ScF3(100) (5-fold-coordinated site), top Sc atom (originally bonded to 5 F) carrying 2 dmae (the surface has 2 F fewer; dmae = 2-dimethylaminoethoxide), lateral cell area of 1.62 nm²
functional: r²SCAN+rVV10
remark: a state may be metastable; includes a rearrangement of the surface
Bader charge q of the scandium atom: 2.23 e
total Bader charge on the ligands: -1.15 e
outward relaxation of the Sc atom: 0.00 Å
shortest surface bond of the Sc atom: 2.00 Å
number of remaining Sc–surface bonds: 4

clean AlN(000-1) surface with aluminum adatoms in a (2×2) arrangement, neutral Sc atom on Al's site, 1.00 nm² slab cell
functional: r²SCAN+rVV10
Bader charge of the Sc atom (in an adatom's place): 1.81 e
q(Sc) from Bader partitioning, layer 2: 1.98 e
atoms-in-molecules charge of Sc, fourth atomic layer: 1.88 e
net Bader charge on the Sc atom in the sixth atomic layer: 1.89 e